Computed values

Al$_{2}$Ga$_{6}$Ca [Immm] was studied in r2SCAN, where its absorptive part of the interband relative permittivity at 0.5 eV equals 52, its absorptive part of the interband relative permittivity at 0.75 eV equals 51, its absorptive part of the interband relative permittivity at 1 eV equals 58, its absorptive part of the interband relative permittivity at 1.25 eV equals 50, its absorptive part of the interband relative permittivity at 1.5 eV equals 46 and its absorptive part of the interband relative permittivity at 2 eV equals 40. ZnBaCl$_{4}$ [Pbcn] was studied in HSE06, where its calculated E$_{g}$ equals 6.25 eV. Within r2SCAN, Ba3Sr9Al4O16F4 [P422] is found to have a m*$_{DOS}$ (electrons) of 0.82 m₀, an effective density of states in the conduction band at 300 K of 1.9e+19 per cm³, an energy separation to the next conduction band of 0.00 eV, an effective mass (holes) of 2.2 m₀, a valence-band density-of-states effective mass of 3.7 m₀ and an effective DOS N$_{v}$ (T = 300 K) of 1.8e+20 per cm³. LaNiPtSn2 [P4/nmm] was studied in r2SCAN, where its average Bader volume of La equals 22.4 Å^3, its average Bader volume of Ni equals 17.1 Å^3, its average Bader volume of Pt equals 23.7 Å^3 and its average Bader volume of Sn equals 21.8 Å^3. Within r2SCAN, UReB4 [Cmmm] is found to have a number of electrons in occupied 6d states per U atom of 2.7, an E$_{F}$-referenced center of mass of the occupied U 6d partial DOS of -4.65 eV, a number of electrons in occupied 5f states per U atom of 2.8, an E$_{F}$-referenced center of mass of the occupied U 5f partial DOS of -1.23 eV, a number of electrons in occupied 5d states per Re atom of 5.6 and an E$_{F}$-referenced center of mass of the occupied Re 5d partial DOS of -3.54 eV. Within r2SCAN+rVV10, MgAgLaTe$_{3}$ [P2$_{1}$/m] is found to have an energy separation between the two highest valence bands of 0.01 eV. Ga$_{2}$Rh$_{4}$Mg$_{5}$ [P-1] was studied in r2SCAN, where its 11 component of the elastic stiffness tensor in Voigt notation equals 215 GPa, its 12 component of the elastic stiffness tensor in Voigt notation equals 50.4 GPa, its 13 component of the elastic stiffness tensor in Voigt notation equals 63.7 GPa, its 22 component of the elastic stiffness tensor in Voigt notation equals 184 GPa, its 23 component of the elastic stiffness tensor in Voigt notation equals 87.6 GPa and its 33 component of the elastic stiffness tensor in Voigt notation equals 172 GPa. TiPbLi$_{2}$Cl$_{8}$ [P-1] was studied in r2SCAN+rVV10, where its atomic volume equals 24.2 Å3/atom.